Task: estimate the mBEEF result for the (010) surface of Ag2GeTe3 (space group Cc) (20.0 Å film).
Answer: E_vac − E_CBM 4.93 eV

Task: estimate the HSEsol result for a Pb4CaS5(100) slab (space group Immm, no. 71) (8.3 Å slab).
Answer: E_vac − E_CBM 2.70 eV

Task: estimate the DFT (r2SCAN) result for the (11-20) surface of SrGeF6 (space group R-3m) (7.1 Å film).
Answer: E_vac − E_CBM 2.97 eV

Task: estimate the hybrid DFT (HSE06) result for Cl at the F position (Cl_F) in a sheet of AcFBrI (substitution level 1/9).
Answer: E_vac − E_CBM 2.72 eV

Task: estimate the hybrid DFT (HSE06) result for a neutral Se vacancy (V_Se) in a sheet of Sb2SSeTe (20-site supercell).
Answer: E_vac − E_CBM 4.21 eV

Q: What does r2SCAN+rVV10 give for a neutral Co vacancy in a sheet of CoTeMoO6 (36-atom cell) (remark: not the ground state; doubtful)?
A: The E_vac − E_CBM is 7.31 eV.

Task: estimate the DFT (PBEsol) result for a Mn2GeSe4(101) slab (space group I-42m, no. 121) (10.1 Å slab) (remark: not the ground state).
Answer: E_vac − E_CBM 5.14 eV

Task: estimate the HSE06+D3 result for a 2D slab of MnPbBr4 (space group P2/m, no. 10) (3-layer-thick film).
Answer: E_vac − E_CBM 3.40 eV

Task: estimate the hybrid DFT (HSE06) result for a Ra2Si(111) slab (space group Fm-3m, no. 225) (9.3 Å slab).
Answer: E_vac − E_CBM 2.04 eV

Q: What does hybrid DFT (HSE06) give for a Fr3OI(10-10) slab (space group P6_3/mmc, no. 194) (7.0 Å slab)?
A: The E_vac − E_CBM is 1.50 eV.

Q: What does HISS give for the (11-20) surface of In3AlO6 (space group P-6m2) (3.4 Å film)?
A: The E_vac − E_CBM is 4.17 eV.

Q: What does mTASK give for a 2D slab of ScTeI (space group Pmmn, no. 59) (1-layer slab)?
A: The E_vac − E_CBM is 3.68 eV.

Q: What does DFT (r2SCAN) give for an AlSiP3(001) slab (space group Pnma, no. 62) (12.1 Å slab)?
A: The E_vac − E_CBM is 4.67 eV.

Task: estimate the r2SCAN+D3(BJ) result for an InKSbH(11-20) slab (space group R3m, no. 160) (11.3 Å slab).
Answer: E_vac − E_CBM 2.54 eV

Q: What does r2SCAN+D3(BJ) give for a 2D slab of LaH2I (space group R-3m, no. 166) (2-layer-thick film)?
A: The E_vac − E_CBM is 3.74 eV.

Q: What does MVS give for Al at the Ga position (Al_Ga) (next to 1 Ga, 1 S and 2 Te) in a sheet of Ga3TeSeS (8.33% Al substitution) (remark: doubtful)?
A: The E_vac − E_CBM is 3.48 eV.